DFT results

compound	system	method	remark	work function change upon coating [eV]
clean Ni(111)	ordered monolayer of the thiol C6HF5S (R-SH → RS* + ½ H2, R = pentafluorophenyl), 2.75 molecules per nm², 1 per cell	optB88-vdW on rev-vdW-DF2 geometries	this kind of calculation missed its lab check; such changes were mostly too negative; noisy by about 0.05 eV; a lower structure may have been missed	-0.27
bare NiAl(110) surface	ordered monolayer of the carboxylic acid C7H5F9O2 (R-COOH → RCOO* + ½ H2, R = 1H,1H,2H,2H-perfluorohexyl), 2.89 molecules per nm², 1 per cell	r²SCAN+rVV10 on rev-vdW-DF2 geometries	this kind of calculation missed its lab check; such changes were mostly too negative	-0.02
clean Ir(111)	ordered monolayer of the phosphonic acid C6H2F5O3P (R-PO(OH)2 → RPO3H* + ½ H2, R = pentafluorophenyl), 3.93 molecules per nm², 2 per cell	rev-vdW-DF2	this kind of calculation missed its lab check; such changes were mostly too negative	-0.83
clean Pt(111)	ordered monolayer of the carboxylic acid C5H10O2 (R-COOH → RCOO* + ½ H2, R = butyl), 3.75 molecules per nm², 1 per cell	r²SCAN+rVV10 on rev-vdW-DF2 geometries	this kind of calculation missed its lab check; such changes were mostly too negative	-1.59